At the LAK level, W2HfCN2 [I4/mmm, no. 139] shows a mean density of states in a window of roughly ±0.2 eV centred on EF of 0.361 states/eV per atom.

At the PBEsol level, RuCoPtNi [Pmmm, no. 47] shows a formation energy per atom of 0.11 eV atom⁻¹.

According to PET-OMat-S (machine-learned potential), InGaN2 [P3m1] has a volume per atom of 13.9 A^3/atom.

At the optB88-vdW level, Pb2ZrTaO6 [P4/mmm] shows a mean density of states in a window of roughly ±0.2 eV centred on EF of 0.444 states/eV per atom.